Calculated properties

Within DFT-HSE06, Ca1 S4 Ti2 (C2/m, #12) is found to have a maximum magnitude of the atomic-sphere moment μ(Ti) of 0.77 μB.
Within DFT-HSE06, Co3 O8 Te1 (C2/m, #12) is found to have a maximum magnitude of the atomic-sphere moment μ(Co) of 0.94 μB.
Within DFT-HSE06, Co1 Fe1 Li2 O4 (Imma, #74) is found to have a maximum magnitude of the atomic-sphere moment μ(Fe) of 4.02 μB and a maximum magnitude of the atomic-sphere moment μ(O) of 0.22 μB.
Ag2 Cr1 F9 K3 (P-3m1, #164) was studied in DFT-HSE06, where its maximum magnitude of the atomic-sphere moment μ(Cr) equals 2.59 μB, its maximum magnitude of the atomic-sphere moment μ(Ag) equals 0.33 μB and its maximum magnitude of the atomic-sphere moment μ(F) equals 0.19 μB.
Within DFT-HSE06, Ac1 O6 Rh1 Sb1 (P-31c, #163) is found to have a maximum magnitude of the atomic-sphere moment μ(O) of 0.11 μB.
Within DFT-HSE06, Ba1 In1 O6 Te1 (P312, #149) is found to have a maximum magnitude of the atomic-sphere moment μ(O) of 0.29 μB.
Within DFT-HSE06, Ge1 O4 Rh1 (Cmmm, #65) is found to have a maximum magnitude of the atomic-sphere moment μ(Rh) of 0.56 μB and a maximum magnitude of the atomic-sphere moment μ(O) of 0.12 μB.
Within DFT-HSE06, PdRhO3 (Cmmm) is found to have a maximum magnitude of the atomic-sphere moment μ(O) of 0.31 μB and a maximum magnitude of the atomic-sphere moment μ(Rh) of 0.31 μB.
Within DFT-HSE06, O6 Pt1 Ra2 Sc1 (Fm-3m, #225) is found to have a maximum magnitude of the atomic-sphere moment μ(Pt) of 0.39 μB.
Al1 Ba1 F6 (Fm-3m, #225) was studied in DFT-HSE06, where its maximum magnitude of the atomic-sphere moment μ(F) equals 0.17 μB.
Within DFT-HSE06, Co3 Na4 Ni1 O8 (R-3m, #166) is found to have a maximum magnitude of the atomic-sphere moment μ(Ni) of 0.97 μB.
K1 O6 Pt1 Sr3 (R-3c, #167) was studied in DFT-HSE06, where its maximum magnitude of the atomic-sphere moment μ(Pt) equals 0.43 μB.
Within DFT-HSE06, Bi1 Ca1 F6 (C2/m, #12) is found to have a maximum magnitude of the atomic-sphere moment μ(Bi) of 0.15 μB and a maximum magnitude of the atomic-sphere moment μ(F) of 0.12 μB.
Within DFT-HSE06, Ba2YF8 (C2/m) is found to have a maximum magnitude of the atomic-sphere moment μ(F) of 0.40 μB.
Within DFT-HSE06, Ni2 Np1 O8 Pt1 (Cmmm, #65) is found to have a maximum magnitude of the atomic-sphere moment μ(Ni) of 1.62 μB, a maximum magnitude of the atomic-sphere moment μ(Np) of 1.17 μB and a maximum magnitude of the atomic-sphere moment μ(O) of 0.64 μB.
Within DFT-HSE06, Ac2 Cd1 K3 O6 (C2/m, #12) is found to have a maximum magnitude of the atomic-sphere moment μ(O) of 0.36 μB.